the aqueous cleavage of the Si-N bond of Si(CH3)2(NH2)-NHSiH3 (a cluster model of SiCN) by water, 3 further explicit waters, in pure water, direct path with no adduct by r2SCAN-D4/SMD//B3LYP-D4 (remark: this method missed its lab check; the change with temperature is unreliable; a lower path may exist; ωB97M-V's Si-N barriers are far below those from measured etch rates) => log10 of the Eyring rate per bond in s⁻¹ (80 °C, in pure water) -4.8, log10 of the Eyring rate per bond in s⁻¹ (160 °C, in pure water) -3.2
aqueous cleavage of the Si-C bond of Si(OH)2-CH2 in the ring Si(OH)2CH2(SiH2CH2)2 (a cluster model of SiC or SiCO) by F⁻, 3 added explicit waters, c(etchant) = 1 mol/L, along the associative path by LC-ωPBE-D3(BJ)/SMD//B3LYP-D4 (remark: this method missed its lab check) => Gibbs energy of the reactant complex relative to the separated reactants (25 °C) 28.9 kJ/mol, Gibbs energy of the first transition state relative to the separated reactants (Si-F forms, 25 °C) 76.5 kJ/mol, Gibbs energy of the intermediate relative to the separated reactants (adduct, 25 °C) 68.2 kJ/mol, Gibbs energy of the second transition state relative to the separated reactants (Si-C breaks and H transfer, 25 °C) 166.9 kJ/mol, Gibbs energy of the product complex relative to the separated reactants (25 °C) -38.2 kJ/mol
CF3 adsorbed on bare NiAl(110), coverage 1.08 per nm², reacted: split into CF2 (on Ni) and F (on Al), 1 C-F bond opened by r2SCAN+rVV10 (remark: this method missed its lab check; other products may be lower) => reactive adsorption energy from the gas (negative if exothermic) -2.53 eV
near-interface N DB (backed by 2 Si) in the SiO2/Si3N4 stack, depth in a-Si3N4 = 5.1 Å, relative to interface 1 by HISS (remark: one site in one model; the glass itself may hold the carrier; the same calculation in HSE06 missed its lab check) => transition level above valence band of amorphous Si3N4 (-1/-3) 4.60 eV